Within DFT-HSE06, Ge3 Hf4 Mo1(101) surface (I4/mcm) (slab thickness = 4.7 Å) is found to have a density of states within about 0.2 eV of the Fermi level of 0.473 states/eV per atom.